DFT results

[LAK on r2SCAN geometries] amorphous InGaZnO_x (In/Ga/Zn molar ratio 2/1/1), Ga atom (neighbours O at 1.82, 1.83, 1.88 and 2.10 Å; H at 1.74 Å; nearest metal Ga at 2.98 Å; 1.74 Å from the defect) at an O vacancy holding two H (charge +1; as two H on metals; the missing O was bonded to 1 In, 1 Ga and 2 Zn; nearest metals In at 1.8 Å, Zn at 2.2 Å, Zn at 2.2 Å, Ga at 2.3 Å and Zn at 3.5 Å) (remark: a learned potential made the glass; the structure isn't a minimum in HSE06; the isotropic part lacks core polarization; this form is never the stable one in HSE06): isotropic ⁶⁹Ga hyperfine coupling = -61.1 MHz, principal ⁶⁹Ga hyperfine value (smallest in size) = -37.4 MHz, principal ⁶⁹Ga hyperfine value (middle in size) = -72.0 MHz, principal ⁶⁹Ga hyperfine value (largest in size) = -74.0 MHz
[LAK on r2SCAN geometries] a-InGaZnO4 (cooling rate 270 K/ps), Ga atom (neighbours O at 1.82, 1.84 and 1.88 Å; nearest metal Zn at 3.00 Å; 1.6 Å from the defect) with the most spin in its sphere at an O vacancy (charge +1; the missing O was bonded to 1 Ga and 2 Zn; nearest metals Ga at 1.6 Å, Zn at 2.0 Å, Zn at 2.4 Å, Ga at 2.7 Å and Ga at 2.7 Å) (remark: not checked against measurements; a learned potential made the glass; the isotropic part lacks core polarization; this form is never the stable one in HSE06): isotropic ⁶⁹Ga hyperfine coupling = 2034 MHz, principal ⁶⁹Ga hyperfine value (smallest in size) = 1961 MHz, principal ⁶⁹Ga hyperfine value (middle in size) = 1963 MHz, principal ⁶⁹Ga hyperfine value (largest in size) = 2179 MHz
[DFT-r2SCAN] amorphous gallium zinc oxide with an atomic Ga:Zn ratio of 1:1, Ga atom (neighbours O at 1.80, 1.82 and 1.84 Å; nearest metal Zn at 2.77 Å; 1.89 Å from the defect) with the most spin in its sphere at an O vacancy (charge +1; the missing O was bonded to 2 Ga and 2 Zn; nearest metals Ga at 1.9 Å, Zn at 1.9 Å, Zn at 2.5 Å, Zn at 3.0 Å and Ga at 3.1 Å) (remark: not checked against measurements; a learned potential made the glass; this method's Ga and In couplings were 30 to 70% too small in two measured radicals; the isotropic part lacks core polarization; this form is never the stable one in HSE06): isotropic ⁶⁹Ga hyperfine coupling = 961 MHz, principal ⁶⁹Ga hyperfine value (smallest in size) = 912 MHz, principal ⁶⁹Ga hyperfine value (middle in size) = 916 MHz, principal ⁶⁹Ga hyperfine value (largest in size) = 1055 MHz
[DFT-r2SCAN] amorphous InGaZnO_x (In/Ga/Zn molar ratio 1/3/6), Ga atom (neighbours O at 1.82, 1.86, 1.88 and 1.91 Å; nearest metal Ga at 2.97 Å; 5.14 Å from the defect) at an O vacancy holding one H (charge 0; as H on metal; the missing O was bonded to 2 Ga and 2 Zn; nearest metals Zn at 1.8 Å, Zn at 2.2 Å, Ga at 2.7 Å, Ga at 3.1 Å and Ga at 3.4 Å) (remark: not checked against measurements; a learned potential made the glass; this method's Ga and In couplings were 30 to 70% too small in two measured radicals; the isotropic part lacks core polarization; this form is never the stable one in HSE06): isotropic ⁶⁹Ga hyperfine coupling = 39.9 MHz, principal ⁶⁹Ga hyperfine value (smallest in size) = 38.0 MHz, principal ⁶⁹Ga hyperfine value (middle in size) = 38.5 MHz, principal ⁶⁹Ga hyperfine value (largest in size) = 43.1 MHz
[LAK on r2SCAN geometries] amorphous InGaZnO_x (In/Ga/Zn molar ratio 1/4/1), Ga atom (neighbours O at 1.84, 1.85, 1.88 and 1.89 Å; nearest metal Ga at 3.14 Å; 4.55 Å from the defect) at an O vacancy (charge +1; the missing O was bonded to 1 In and 1 Ga; nearest metals Ga at 1.9 Å, In at 1.9 Å, Ga at 2.7 Å, Zn at 3.0 Å and Ga at 3.6 Å) (remark: not checked against measurements; a learned potential made the glass; the isotropic part lacks core polarization; this form is never the stable one in HSE06): isotropic ⁶⁹Ga hyperfine coupling = 41.9 MHz, principal ⁶⁹Ga hyperfine value (smallest in size) = 39.5 MHz, principal ⁶⁹Ga hyperfine value (middle in size) = 39.8 MHz, principal ⁶⁹Ga hyperfine value (largest in size) = 46.4 MHz
[LAK on r2SCAN geometries] amorphous indium gallium oxide with an atomic In:Ga ratio of 1:1, Ga atom (neighbours O at 1.82, 1.84, 1.86 and 1.89 Å; nearest metal Ga at 2.82 Å; 2.3 Å from the defect) at interstitial H (charge 0; as H on metal; nearest metals In at 1.9 Å, Ga at 2.3 Å, In at 2.5 Å, Ga at 2.9 Å and In at 3.1 Å) (remark: a learned potential made the glass; the structure isn't a minimum in HSE06; the isotropic part lacks core polarization; this form is never the stable one in HSE06): isotropic ⁶⁹Ga hyperfine coupling = -61.7 MHz, principal ⁶⁹Ga hyperfine value (smallest in size) = -59.9 MHz, principal ⁶⁹Ga hyperfine value (middle in size) = -60.9 MHz, principal ⁶⁹Ga hyperfine value (largest in size) = -64.4 MHz
[LAK on r2SCAN geometries] Ga2O3 in the amorphous state, Ga atom (neighbours O at 1.77, 1.82, 1.85 and 1.88 Å; nearest metal Ga at 2.75 Å; 4.29 Å from the defect) at an O vacancy holding one H (charge 0; as H on metal; the missing O was bonded to 3 Ga; nearest metals Ga at 1.8 Å, Ga at 1.9 Å, Ga at 2.1 Å, Ga at 3.1 Å and Ga at 3.3 Å) (remark: not checked against measurements; a learned potential made the glass; the isotropic part lacks core polarization; this form is never the stable one in HSE06): isotropic ⁶⁹Ga hyperfine coupling = 50.7 MHz, principal ⁶⁹Ga hyperfine value (smallest in size) = 48.2 MHz, principal ⁶⁹Ga hyperfine value (middle in size) = 49.5 MHz, principal ⁶⁹Ga hyperfine value (largest in size) = 54.4 MHz
[DFT-r2SCAN] amorphous gallium zinc oxide with an atomic Ga:Zn ratio of 5:1, Ga atom (neighbours O at 1.87, 1.89, 1.92, 1.95 and 1.97 Å; nearest metal Ga at 2.82 Å; 4.1 Å from the defect) at an O vacancy (charge +1; the missing O was bonded to 3 Ga; nearest metals Ga at 2.0 Å, Ga at 2.4 Å, Ga at 2.5 Å, Ga at 3.1 Å and Zn at 3.5 Å) (remark: not checked against measurements; a learned potential made the glass; this method's Ga and In couplings were 30 to 70% too small in two measured radicals; the isotropic part lacks core polarization; this form is never the stable one in HSE06): isotropic ⁶⁹Ga hyperfine coupling = 44.9 MHz, principal ⁶⁹Ga hyperfine value (smallest in size) = 43.3 MHz, principal ⁶⁹Ga hyperfine value (middle in size) = 44.4 MHz, principal ⁶⁹Ga hyperfine value (largest in size) = 47.1 MHz
[DFT-r2SCAN] amorphous In-Ga-Zn oxide (In:Ga:Zn = 3:1:2), Ga atom (neighbours O at 1.85, 1.94, 1.97, 1.99 and 2.04 Å; nearest metal Ga at 2.84 Å; 4.25 Å from the defect) at an O vacancy holding one H (charge 0; as H on metal; the missing O was bonded to 3 In and 1 Ga; nearest metals Zn at 1.7 Å, Ga at 1.8 Å, In at 2.5 Å, Zn at 2.9 Å and Zn at 3.5 Å) (remark: not checked against measurements; a learned potential made the glass; this method's Ga and In couplings were 30 to 70% too small in two measured radicals; the isotropic part lacks core polarization; this form is never the stable one in HSE06): isotropic ⁶⁹Ga hyperfine coupling = 51.9 MHz, principal ⁶⁹Ga hyperfine value (smallest in size) = 50.0 MHz, principal ⁶⁹Ga hyperfine value (middle in size) = 50.4 MHz, principal ⁶⁹Ga hyperfine value (largest in size) = 55.3 MHz
[DFT-r2SCAN] amorphous InGaZnO_x (In/Ga/Zn molar ratio 1/2/1), Ga atom (neighbours O at 1.88, 1.88, 1.92, 2.07 and 2.21 Å; nearest metal In at 3.17 Å; 2.52 Å from the defect) at interstitial H (charge 0; as H on metal; nearest metals Zn at 1.7 Å, Ga at 2.5 Å, Ga at 2.8 Å, Ga at 2.9 Å and In at 2.9 Å) (remark: a learned potential made the glass; this method's Ga and In couplings were 30 to 70% too small in two measured radicals; the isotropic part lacks core polarization; this form is never the stable one in HSE06): isotropic ⁶⁹Ga hyperfine coupling = -25.3 MHz, principal ⁶⁹Ga hyperfine value (smallest in size) = -24.8 MHz, principal ⁶⁹Ga hyperfine value (middle in size) = -25.2 MHz, principal ⁶⁹Ga hyperfine value (largest in size) = -25.8 MHz
[LAK on r2SCAN geometries] amorphous In-Ga-Zn oxide (In:Ga:Zn = 4:2:3), Ga atom (neighbours O at 1.80, 1.80 and 1.86 Å; nearest metal Ga at 3.04 Å; 1.74 Å from the defect) at an O vacancy (charge +1; the missing O was bonded to 2 In and 1 Ga; nearest metals Ga at 1.7 Å, In at 2.0 Å, In at 2.1 Å, In at 3.1 Å and Ga at 3.2 Å) (remark: not checked against measurements; a learned potential made the glass; the isotropic part lacks core polarization; this form is never the stable one in HSE06): isotropic ⁶⁹Ga hyperfine coupling = 567 MHz, principal ⁶⁹Ga hyperfine value (smallest in size) = 530 MHz, principal ⁶⁹Ga hyperfine value (middle in size) = 532 MHz, principal ⁶⁹Ga hyperfine value (largest in size) = 638 MHz
[HSE06 on r2SCAN geometries] amorphous indium gallium oxide with an atomic In:Ga ratio of 1:5, Ga atom (neighbours O at 1.78, 1.81 and 1.87 Å; nearest metal Ga at 2.80 Å; 1.93 Å from the defect) at an O vacancy (charge +1; the missing O was bonded to 3 Ga; nearest metals Ga at 1.7 Å, Ga at 1.9 Å, Ga at 2.3 Å, In at 3.5 Å and Ga at 3.7 Å) (remark: not checked against measurements; a learned potential made the glass; this method's Ga and In couplings were 30 to 70% too small in two measured radicals; the isotropic part lacks core polarization; this form is never the stable one in HSE06): isotropic ⁶⁹Ga hyperfine coupling = 586 MHz, principal ⁶⁹Ga hyperfine value (smallest in size) = 533 MHz, principal ⁶⁹Ga hyperfine value (middle in size) = 539 MHz, principal ⁶⁹Ga hyperfine value (largest in size) = 684 MHz
[HSE06 on r2SCAN geometries] amorphous indium gallium oxide with an atomic In:Ga ratio of 3:1, Ga atom (neighbours O at 1.80, 1.87 and 1.87 Å; nearest metal In at 3.04 Å; 1.69 Å from the defect) with the most spin in its sphere at an O vacancy (charge +1; the missing O was bonded to 1 In and 2 Ga; nearest metals Ga at 1.7 Å, In at 2.1 Å, Ga at 2.4 Å, Ga at 2.7 Å and Ga at 3.5 Å) (remark: not checked against measurements; a learned potential made the glass; this method's Ga and In couplings were 30 to 70% too small in two measured radicals; the isotropic part lacks core polarization; this form is never the stable one in HSE06): isotropic ⁶⁹Ga hyperfine coupling = 1198 MHz, principal ⁶⁹Ga hyperfine value (smallest in size) = 1136 MHz, principal ⁶⁹Ga hyperfine value (middle in size) = 1139 MHz, principal ⁶⁹Ga hyperfine value (largest in size) = 1318 MHz
[HSE06 on r2SCAN geometries] amorphous gallium zinc oxide with an atomic Ga:Zn ratio of 2:1, Ga atom (neighbours O at 1.85, 1.85, 1.86 and 1.87 Å; nearest metal Zn at 2.82 Å; 7.81 Å from the defect) at an O vacancy holding one H (charge 0; as H on metal; the missing O was bonded to 2 Ga and 1 Zn; nearest metals Ga at 1.9 Å, Ga at 2.0 Å, Zn at 2.1 Å, Ga at 2.6 Å and Zn at 3.1 Å) (remark: not checked against measurements; a learned potential made the glass; this method's Ga and In couplings were 30 to 70% too small in two measured radicals; the isotropic part lacks core polarization; this form is never the stable one in HSE06): isotropic ⁶⁹Ga hyperfine coupling = 79.3 MHz, principal ⁶⁹Ga hyperfine value (smallest in size) = 75.9 MHz, principal ⁶⁹Ga hyperfine value (middle in size) = 76.2 MHz, principal ⁶⁹Ga hyperfine value (largest in size) = 85.6 MHz
[HSE06 on r2SCAN geometries] amorphous gallium zinc oxide with an atomic Ga:Zn ratio of 1:2, Ga atom (neighbours O at 1.82, 1.86 and 1.99 Å; nearest metal Zn at 3.02 Å; 1.7 Å from the defect) with the most spin in its sphere at an O vacancy (charge +1; the missing O was bonded to 1 Ga and 2 Zn; nearest metals Ga at 1.7 Å, Zn at 2.0 Å, Zn at 2.3 Å, Ga at 3.2 Å and Ga at 3.5 Å) (remark: not checked against measurements; a learned potential made the glass; this method's Ga and In couplings were 30 to 70% too small in two measured radicals; the isotropic part lacks core polarization; this form is never the stable one in HSE06): isotropic ⁶⁹Ga hyperfine coupling = 1862 MHz, principal ⁶⁹Ga hyperfine value (smallest in size) = 1798 MHz, principal ⁶⁹Ga hyperfine value (middle in size) = 1801 MHz, principal ⁶⁹Ga hyperfine value (largest in size) = 1987 MHz
[LAK on r2SCAN geometries] amorphous InGaZnO_x (In/Ga/Zn molar ratio 1/1/2), Ga atom (neighbours O at 1.81, 1.83 and 1.87 Å; nearest metal Zn at 2.77 Å; 1.87 Å from the defect) with the most spin in its sphere at an O vacancy (charge +1; the missing O was bonded to 1 In, 1 Ga and 2 Zn; nearest metals Ga at 1.9 Å, Zn at 1.9 Å, In at 2.1 Å, Zn at 2.4 Å and In at 3.3 Å) (remark: not checked against measurements; a learned potential made the glass; it may ionize in a larger cell; the isotropic part lacks core polarization; this form is never the stable one in HSE06): isotropic ⁶⁹Ga hyperfine coupling = 1036 MHz, principal ⁶⁹Ga hyperfine value (smallest in size) = 976 MHz, principal ⁶⁹Ga hyperfine value (middle in size) = 979 MHz, principal ⁶⁹Ga hyperfine value (largest in size) = 1153 MHz